crystal & symmetry & case & functional & remark & highest zone-center phonon [cm-1] \\
\hline
HfVSe3Te & P3m1 & same cell size and shape as HfSnSe3Te & r2SCAN+D3(BJ) & without LO-TO splitting & 206 \\